Simulation summary

With rev-vdW-DF2//r2SCAN+rVV10, we obtain for the clean ZrN(100) surface after uptake of 7.2 H atoms/nm² (0.84 nm² slab cell) (remark: a rebuilt layer, which a real surface needn't reach) a vacuum level relative to the Fermi level of 4.42 eV and a work function change relative to the unmodified surface of 1.69 eV.
Calculations on B adatom layer on the (100) face of rhodium (slab cell with a surface area of 1.16 nm²) with rev-vdW-DF2 yield a surface work function at 7.7 adsorbates/nm² of 5.72 eV and a mean net charge per adsorbate from Bader analysis, coverage 7.7 per nm² of 0.22 e.